Calculated properties

IrAg2CaF8 [P2/m]
functional: DFT-HSE06
max. abs. magnetic moment per Ir atom (within atomic spheres): 0.54 μ_B

FeZnPb2O6 [R3]
functional: DFT-HSE06
max. abs. magnetic moment per Fe atom (within atomic spheres): 3.96 μ_B
max. abs. magnetic moment per Pb atom (within atomic spheres): 0.13 μ_B
max. abs. magnetic moment per O atom (within atomic spheres): 0.11 μ_B

FeTlSbF6 [P1]
functional: DFT-HSE06
max. abs. magnetic moment per Fe atom (within atomic spheres): 3.38 μ_B

Fe(SeO3)F [P21/c]
functional: DFT-HSE06
max. abs. magnetic moment per Fe atom (within atomic spheres): 4.04 μ_B
max. abs. magnetic moment per O atom (within atomic spheres): 0.10 μ_B